Computed values

MACE-MPA-0 (machine-learned potential) gives Ir2Pt2Ni3Al7 (P4/mmm) a C44 of 96.71 GPa, a Poisson's ratio (Hill) of 0.351, an isotropic aggregate VP of 5.352 km/s, an aggregate shear-wave velocity VS of 2.566 km/s and a Debye temperature from elastic constants of 363.0 K.

MACE-MPA-0 (machine-learned potential) gives Fe6Co2PtNi (P4mm) a C44 of 122.0 GPa, a Poisson's ratio (Hill) of 0.332, an isotropic aggregate VP of 5.544 km/s, an aggregate shear-wave velocity VS of 2.779 km/s and a Debye temperature from elastic constants of 402.9 K.

SevenNet-l3i5 (machine-learned potential) gives Ni2Al (I4/mmm) a C44 of 106.8 GPa and a Poisson's ratio (Hill) of 0.368.

PET-OMAD-S+D3(BJ) (machine-learned potential) gives BiGaSO6 (P312) a C44 of 81.60 GPa, a Poisson's ratio (Hill) of 0.309, an isotropic aggregate VP of 6.234 km/s, an aggregate shear-wave velocity VS of 3.278 km/s and a Debye temperature from elastic constants of 489.6 K.

PET-OMat-S (machine-learned potential) gives YFe2C2 (I4/mmm) (using the LaFe2C2 cell parameters) a C44 of 17.27 GPa, a Poisson's ratio (Hill) of 0.285, an isotropic aggregate VP of 5.115 km/s, an aggregate shear-wave velocity VS of 2.804 km/s and a Debye temperature from elastic constants of 402.2 K.

DFT-HSE06 gives MnAl2B2 (P4/mbm) (remark: doubtful) a C44 of 64.42 GPa, a Poisson's ratio (Hill) of 0.226, an isotropic aggregate VP of 8.361 km/s, an aggregate shear-wave velocity VS of 4.973 km/s and a Debye temperature from elastic constants of 752.3 K.

PET-OMat-S (machine-learned potential) predicts that Sc6AlN7 (I4/mmm) has a C44 of 165.5 GPa, a Poisson's ratio (Hill) of 0.192, an isotropic aggregate VP of 9.763 km/s, an aggregate shear-wave velocity VS of 6.028 km/s and a Debye temperature from elastic constants of 885.4 K.

SevenNet-0 (machine-learned potential) predicts that Co5AgCu (I4mm) has a C44 of 63.68 GPa, a Poisson's ratio (Hill) of 0.360, an isotropic aggregate VP of 5.277 km/s, an aggregate shear-wave velocity VS of 2.471 km/s and a Debye temperature from elastic constants of 360.1 K.

MEAM (force field) predicts that Pt3Cu2 (R-3m) has a C44 of 44.35 GPa, a Poisson's ratio (Hill) of 0.379, an isotropic aggregate VP of 4.111 km/s, an aggregate shear-wave velocity VS of 1.815 km/s and a Debye temperature from elastic constants of 252.6 K.

PET-OMat-S (machine-learned potential) predicts that Fe9Al3O2 (P-3m1) has a C44 of 21.31 GPa, a Poisson's ratio (Hill) of 0.354, an isotropic aggregate VP of 4.211 km/s, an aggregate shear-wave velocity VS of 1.999 km/s and a Debye temperature from elastic constants of 274.4 K.

PET-OMat-S (machine-learned potential) predicts that CrPt5As (P4/mmm) has a C44 of 61.79 GPa, a Poisson's ratio (Hill) of 0.344, an isotropic aggregate VP of 3.999 km/s, an aggregate shear-wave velocity VS of 1.948 km/s and a Debye temperature from elastic constants of 258.3 K.

PET-OMat-S (machine-learned potential) gives Tl2TeCl4I2 (I4/m) a C44 of 4.41 GPa, a Poisson's ratio (Hill) of 0.298, an isotropic aggregate VP of 1.612 km/s, an aggregate shear-wave velocity VS of 0.864 km/s and a Debye temperature from elastic constants of 86.77 K.

SevenNet-0 (machine-learned potential) gives LaFePdSb2 (P4/nmm) a C44 of 24.17 GPa, a Poisson's ratio (Hill) of 0.360, an isotropic aggregate VP of 3.499 km/s, an aggregate shear-wave velocity VS of 1.637 km/s and a Debye temperature from elastic constants of 195.8 K.

MACE-MPA-0 (machine-learned potential) gives Ca2HfBiO6 (R3) a C44 of 61.55 GPa, a Poisson's ratio (Hill) of 0.295, an isotropic aggregate VP of 5.557 km/s, an aggregate shear-wave velocity VS of 2.997 km/s and a Debye temperature from elastic constants of 409.3 K.

MACE-MPA-0 (machine-learned potential) predicts that Co3Al2Se6 (R3) has a C44 of 13.34 GPa, a Poisson's ratio (Hill) of 0.329, an isotropic aggregate VP of 3.820 km/s, an aggregate shear-wave velocity VS of 1.928 km/s and a Debye temperature from elastic constants of 229.1 K.

SevenNet-l3i5 (machine-learned potential) gives TiSiP (P4/nmm) a C44 of 47.79 GPa, a Poisson's ratio (Hill) of 0.340, an isotropic aggregate VP of 7.551 km/s, an aggregate shear-wave velocity VS of 3.719 km/s and a Debye temperature from elastic constants of 504.7 K.